Compound, Space group, Case, Functional, Remark, Result
intermetallic Nb3Cr, "Immm, No. 71", -, AM05, doubtful: it includes the strain energy of another functional's geometry, formation energy per atom 0.09 eV atom⁻¹
intermetallic FePt3Pd12, "P4/mmm, No. 123", at 10 GPa, r2SCAN, -, electronic density of states near the Fermi level (within about 0.4 eV) 1.144 states/eV per atom; spin polarization near E_F -20.04 %; maximum site-projected spin moment 3.465 Bohr magnetons
C6H8Al2O4, "P-1, No. 2", "+2% uniaxial strain along [001], other dimensions held", B1WC, -, theoretical E_g^dir 4.506 eV
iron platinum selenide FePtSe4, "P21/c, No. 14", on the lattice of FeNiSe4, WC, -, electronic density of states near the Fermi level (within about 0.4 eV) 0.653 states/eV per atom
titanium niobium carbide TiNb5C3, "R3, No. 146", -, PET-OMat-S (machine-learned potential), -, modulus of rigidity (Hill average) 79.01 GPa; modulus of elasticity (Hill average) 209.5 GPa; C11 371.8 GPa; C12 115.6 GPa; C13 112.9 GPa; C33 375.6 GPa
lead zirconium nitride PbZrN2, "R-3m, No. 166", on the lattice of CaZrN2, PET-OMAD-S (machine-learned potential), -, bulk modulus B_0 243 GPa
Mg8TiSi3O16, "Pm, No. 6", -, SevenNet-l3i5 (machine-learned potential), -, formation energy per atom -2.81 eV atom⁻¹
Cr4PdAlS8, F-43m, spins parallel, PBEsol, -, magnetization M 0.79 μ_B/atom
CdSe, R-3m, on the lattice of CdTe, HSE06+D3, -, average nearest-neighbor distance ⟨d_NN⟩ 2.721 Å; mean distance d_avg of the 4 nearest atoms from the Se site 2.743 Å
intermetallic Fe2PtPd4Ni5, "Pm, No. 6", -, SCAN, -, magnetization M 0.99 μ_B/atom
XeF2 (xenon(II) fluoride), "I4/mmm, No. 139", -0.75% uniaxial strain along [001], r²SCAN+D3(BJ), -, cell volume per atom 20.8 Å^3/atom
Si2C3, "Imma, No. 74", "+2.4% biaxial strain in the (010) plane, other dimensions held", rVV10, "doubtful: the k-mesh, or the interpolation on it, may be too coarse", electronic density of states near the Fermi level (within about 0.2 eV) 0.240 states/eV per atom
Mg2Zn3SSe4, "R3m, No. 160", -, PET-MAD-S 1.6 (machine-learned potential), -, modulus of rigidity (Hill average) 24.11 GPa; modulus of elasticity (Hill average) 63.27 GPa; C11 94.44 GPa; C12 37.98 GPa; C13 33.09 GPa; C33 107.4 GPa
intermetallic Pd5Ag4, "C2/m, No. 12", -, EAM (force field), without LO-TO splitting, highest-frequency Γ mode without LO–TO splitting 192 cm⁻¹
Mg2SeS, P-4m2, -3% uniaxial strain along [100], mBEEF, -, cell volume per atom 24.0 Å^3/atom
Ba2La2Cu2Se3S3, "Pm, No. 6", -, HSE06, -, cell length a 8.970 Å; lattice constant b 4.202 Å; length of lattice vector c 9.093 Å; calculated density 5.026 g/cc; average nearest-neighbor distance ⟨d_NN⟩ 2.725 Å; conventional unit-cell parameter β 102.5 deg
intermetallic Y2MnPt9, "I4/mmm, No. 139", -, PBEsol, not the ground state, magnetization M 0.35 μ_B/atom
C5H3ClN2O2, "P1, No. 1", at 4 GPa, MGGAC, -, theoretical E_g^dir 2.954 eV
cesium thallium ruthenium bromide CsTlRuBr6, "P4/nmm, No. 129", -, r2SCAN, -, cell volume per atom 32.2 Å^3/atom
B2PSb, P3m1, -, r2SCAN, -, bulk modulus B_0 128 GPa
intermetallic Cd3PdGa3Sn2, "P-62m, No. 189", on the lattice of Mg3PdGa3Sn2, PBEsol, doubtful, electronic density of states near the Fermi level (within about 0.2 eV) 0.449 states/eV per atom
Ni2PdAl, P4/mmm, on the lattice of PdPt2Al, PBEsol, -, electronic density of states near the Fermi level (within about 0.2 eV) 1.004 states/eV per atom; average Fermi velocity 2.325 10⁵ m/s; spin polarization near E_F -55.46 %; maximum site-projected spin moment 0.341 Bohr magnetons
NaCuH2S2, "Pm, No. 6", -, PBEsol, -, effective mass of electrons 0.32 m_e
hafnium titanium silicide HfTiSi, "P4/nmm, No. 129", -, LDA, doubtful: it includes the strain energy of another functional's geometry, formation energy per atom -0.78 eV atom⁻¹